Calculated properties

According to r²SCAN+U, CdCrF4 (I4/mcm) (remark: the magnetic order is undecided) has a net moment of 0.7 μB/atom.
According to r²SCAN, U2V (P6/mmm) has a bulk modulus of 176 GPa.
At the r²SCAN level, monoclinic Co₂LiMn₃O₈ (#12) shows a theoretical band gap of 0.1 eV.
At the r²SCAN+rVV10 level, monoclinic Rb₄S₃Se₃Si₂ (#8) shows a net moment of 0.0 μB/atom.
At the r²SCAN level, rhombohedral As₆LaMg₆Na₃ (#148) shows a density of 3.60 g/cm³ and a cohesive energy of 3.06 eV/atom.
According to r²SCAN+rVV10, Cs2CoMnF6 (Fm-3m) has a density of 5.37 g/cm³, an energy above competing phases of 8 meV/atom and a cohesive energy of 4.35 eV/atom.
According to r²SCAN+U, rhombohedral FeMg₂O₆Ru (#155) has a theoretical least direct gap of 1.31 eV.
At the r²SCAN level, hexagonal CTa (#194) shows an energy of formation of -0.6 eV/atom. In the lab, CTa (Fm-3m) shows a formation enthalpy of -143.09 kJ/mol (298 K).
At the r²SCAN level, orthorhombic Fe₂Si₂Th (#69) (treated as non-magnetic) shows a volume of 16 Å³/atom.
According to GGA-PBE, cubic CoLiSn (#216) has a net moment of 0.0 μB/atom.
According to r²SCAN+rVV10, tetragonal CIPa (#129) has a theoretical excess of a free layer's least direct gap over its band gap of 0.30 eV, a depth of a free layer's highest filled level below the vacuum's of 5.19 eV, a step in the vacuum level across a free layer of 0.00 eV, a theoretical excess of a free layer's band gap over the crystal's of 0.02 eV and a net moment of a free layer of 0 μB per nm².
At the r²SCAN level, tetragonal Ge₃Mg₂Mn₂Sr₂ (#107) shows a lead of parallel spins over the best other order of -260 meV per magnetic atom.